A Zn atom (with a share of the trapped electrons; neighbours O at 1.96, 2.03 and 2.26 Å; nearest metal Zn at 2.76 Å; 1.49 Å from the defect) at an O vacancy (charge 0; the missing O was bonded to 2 In and 2 Zn; nearest metals Zn at 1.5 Å, Zn at 1.9 Å, In at 1.9 Å, In at 2.4 Å and Ga at 3.5 Å) in non-crystalline InGaZnO$_4$ formed by cooling at 270 kelvin per picosecond was studied in r²SCAN (remark: such values missed their lab check; a learned potential made the glass; the sign means little, as η is near 1), where its ⁶⁷Zn quadrupole coupling C_Q (eQV_zz/h) equals -16.2 MHz and its quadrupolar asymmetry equals 0.97.